* Ca₃Mg₂Au₂P₄ [P3̄m1, no. 164], sheared by +3.6% between the [0001] and [11̄00] axes: r²SCAN energy relative to the unstrained structure 3.178 meV atom⁻¹, shear component of the stress tensor 1.336 GPa
* InAl₄N₂P₃ [I4̄m2, no. 119]: MACE-MPA-0 (machine-learned potential) compression modulus 108 GPa
* GeSnO4 [C2]: LDA (remark: doubtful) harmonic mean of the directional hole effective masses 4.565 m_e
* Ca₂PtAu [Amm2, no. 38], +2.4% [100] uniaxial strain: HSE average volume per atom 25 Å³ per atom
* Lu₂ZnNi₂ [Immm, no. 71], -4.5% [100] uniaxial strain: r²SCAN+SOC D(E) averaged from about 0.2 eV below to about 0.2 eV above EF 0.681 states/eV per atom
* Cu₄P₃Te₄ [P1̄, no. 2]: GGA-PBEsol formation energy from the elements 0.0 eV per atom
* RhNi6AgAl8 [Cmmm]: r²SCAN D(E) averaged from about 0.4 eV below to about 0.4 eV above EF 0.390 states/eV per atom
* Cu2Ga2S3Te [C2]: MACE-MPA-0 (machine-learned potential) formation energy from the elements -0.5 eV per atom
* SrLi₂Ni [Cmcm, no. 63]: r²SCAN D(E) averaged from about 0.2 eV below to about 0.2 eV above EF 0.397 states/eV per atom, G_VRH 14.34 GPa, E_VRH 36.32 GPa, polycrystalline Poisson's ratio ν (Hill average) 0.266, longitudinal sound speed in the polycrystalline material 3.893 km/s, polycrystalline transverse sound velocity 2.198 km/s
* FePdNi [I4mm, no. 107]: AM05+SOC D(E) averaged from about 0.2 eV below to about 0.2 eV above EF 0.819 states/eV per atom, largest local spin magnetic moment μ_spin 2.825 μ_B, maximum magnitude of the site-projected orbital moment 0.053 μ_B
* PbZn₄S₃Te₂ [I4/mmm, no. 139], with the lattice vectors of PbCd₄S₃Te₂: MS-PBEl D(E) averaged from about 0.2 eV below to about 0.2 eV above EF 0.177 states/eV per atom
* P2Se5 [C2/m]: rev-vdW-DF2 mass density 4.704 g/cm^3, mean nearest-neighbour (NN) spacing 2.395 Å, cell parameter a 12.79 Å, lattice parameter b 3.571 Å, length of lattice vector c 7.874 Å, lattice parameter β (conventional cell) 116.3 deg
* Ba₃Sr₂PbO₆ [C2, no. 5]: MACE-MPA-0+D3(BJ) (machine-learned potential) min. optical phonon freq. at Γ (imag. as negative) -30.00 cm⁻¹
* HoCo₃B₂ [P6/mmm, no. 191]: PBEsol+SOC largest local spin magnetic moment μ_spin 3.589 μ_B, maximum magnitude of the site-projected orbital moment 3.928 μ_B [measured: HoCo3B2 (phase not stated): ordered moment 5.08 μB (for Ho, 4.5 K, neutron diffraction)]
* Ta₂W₃Mo₂ [R3̄m, no. 166]: r²SCAN D(E) averaged from about 0.2 eV below to about 0.2 eV above EF 0.388 states/eV per atom
* ZrCuAl [Imma]: HSE magnetic moment per atom 0.4 Bohr magnetons per atom